orthorhombic RhSi [Pnma, #62], Al diffusing by the vacancy mechanism, on Si's site, paired with a vacancy of Si, axes b < a < c
functional: r2SCAN
remark: not checked against measurements; activation energies built on it missed their lab check
migration barrier (along [010]): 0.92 eV
upper bound on the migration barrier (in all three dimensions): 1.77 eV
top of the highest hop in which the guest moves (above the lowest guest-vacancy pair): 0.85 eV

NbC [Fm-3m], Os migration by the vacancy mechanism, on C's site, paired with a vacancy of C
functional: r2SCAN
remark: not checked against measurements; activation energies built on it missed their lab check
migration barrier (in all three dimensions): 2.34 eV
top of the highest hop in which the guest moves (above the lowest guest-vacancy pair): 0.98 eV